First-principles data

r2SCAN predicts that RbFeF6 (R-3) has a bulk elastic modulus of 19 GPa.

HISS gives Au$_5$NiAs (P4/mmm, No. 123) (remark: doubtful: it relaxed to a cell whose proportions differ from the given one's by over 8%) a bulk elastic modulus of 120 GPa.

PBEsol+D3 gives SrCu2S2 (I4/mmm) a bulk elastic modulus of 86 GPa.

PBEsol predicts that SrScNi2Ga2 (P-3m1) has a bulk elastic modulus of 73 GPa.

PBEsol gives MgNb$_3$Ir$_2$NiIn$_2$ (Amm2, No. 38) a bulk elastic modulus of 183 GPa.

PBEsol gives CdMg$_3$Te$_4$ (Pmm2, No. 25) a bulk elastic modulus of 38 GPa.

PBEsol predicts that Mg$_2$TaS$_3$ (P-3m1, No. 164) has a bulk elastic modulus of 107 GPa.

PET-MAD-S 1.6+D3(BJ) (machine-learned potential) gives C$_{10}$F$_4$N$_4$S$_4$ (P2$_1$/c, No. 14) a bulk elastic modulus of 9 GPa.

SevenNet-l3i5 (machine-learned potential) predicts that Ir7Al (I4/mmm) has a bulk elastic modulus of 342 GPa.

r2SCAN gives InAlPSb (P2221) a bulk elastic modulus of 62 GPa.

r2SCAN gives PtNi2CuAl4 (P4mm) a bulk elastic modulus of 170 GPa.

PET-OMat-S (machine-learned potential) gives La2Ni2SnSiAs2 (P4mm) a bulk elastic modulus of 73 GPa.

PBEsol gives Li$_2$PtIn (F-43m, No. 216) a bulk elastic modulus of 82 GPa.

PET-OMat-S (machine-learned potential) predicts that Pt$_2$AuSn$_4$ (R-3m, No. 166) has a bulk elastic modulus of 91 GPa.

r2SCAN+rVV10 predicts that WSTe (P2/m, No. 10) (in the TiSTe lattice) has a bulk elastic modulus of 29 GPa.

MACE-MPA-0 (machine-learned potential) predicts that Ti$_5$Ta$_4$Ir (P4/mmm, No. 123) has a bulk elastic modulus of 147 GPa.

SevenNet-l3i5 (machine-learned potential) predicts that NaAg3TiTe4 (P-43m) has a bulk elastic modulus of 28 GPa.

PET-OMat-S (machine-learned potential) predicts that SrV2O4 (Cmcm) (on the lattice of CaV2O4) (remark: doubtful: it relaxed to a cell whose proportions differ from the given one's by over 8%) has a bulk elastic modulus of 194 GPa.

PBEsol predicts that CeRuBiO (P4/nmm, No. 129) has a bulk elastic modulus of 90 GPa.

LDA gives In$_2$GaPAs$_2$ (I-4m2, No. 119) a bulk elastic modulus of 67 GPa.

r2SCAN predicts that Ba$_5$Hg (C2/m, No. 12) has a bulk elastic modulus of 11 GPa.

HSE06 predicts that Ti$_7$InN$_2$ (Fm-3m, No. 225) has a bulk elastic modulus of 177 GPa.

PBEsol predicts that Fe$_5$Mn$_3$ (I4/mmm, No. 139) has a bulk elastic modulus of 248 GPa.

r2SCAN predicts that ScCd2Zn (Fm-3m) has a bulk elastic modulus of 77 GPa.